Within PBEsol, a (10-10)-oriented surface of RhGe4 (P3_121) (8.9 Å film) is found to have a work function of 4.53 eV.
Within SG4, the (11-20) surface of CsLaTe2 (R3m) (11.7 Å film) is found to have a calculated smallest direct gap of 1.527 eV.